First-principles data

Task: estimate the TASK result for interstitial H near the interface of Si3N4 on GaN(1-100) (1.3 Å into the amorphous Si3N4 from interface 2, bonded to 1 N at charge +1, bonded to 1 Si at charge -1) (remark: one site in one model; one charge is only metastable; its depth differs with its charge; the same calculation in HSE06 missed its lab check).
Answer: +1/-1 CTL relative to the GaN VBM 3.30 eV

Q: What does r2SCAN give for a vacant O site near the interface of SiO₂ on both polar faces of GaN (a-SiO₂/GaN(0001) Ga-face, interface 1, 2.5 Å into the a-SiO₂) (remark: one site in one model; a metastable level in HSE06; the defect moves or rebonds away from this site; the same calculation in HSE06 missed its lab check)?
A: The +2/+1 CTL relative to the GaN VBM is 1.81 eV.

Q: What does TASK give for O vacancy close to the GaN(0001)/Al₂O₃ interface (a-Al₂O₃/GaN(0001) Ga-face, interface 1, 1.1 Å into the a-Al₂O₃) (remark: one site in one model; includes a wider rearrangement of the stack; a lower structure may be missing; the same calculation in HSE06 missed its lab check)?
A: The +2/0 CTL relative to the GaN VBM is 1.77 eV.

Task: estimate the HISS result for a Ga vacancy near the interface of HfO2 on GaN(0001) (0.9 Å into the GaN from interface 1, the Ga face, (0001), of GaN against HfO2, at a site bonded to 3 N + 1 O) (remark: one site in one model; the same calculation in HSE06 missed its lab check).
Answer: -2/-3 CTL relative to the GaN VBM 2.58 eV